Simulation summary

crystal & space group & method & mean density of states in a window of roughly ±0.2 eV centred on EF [states/eV per atom] \\
\hline
Ag2HgSiSe3Te & Cm & optB86b-vdW & 0.065 \\